DFT results

1. TlMnAsI6 (P312), neutral interstitial arsenic (As_i), 27 atoms per supercell: r2SCAN+rVV10 total spin moment ms of the cell 14 μB, largest local spin magnetic moment μ_spin 4.607 μB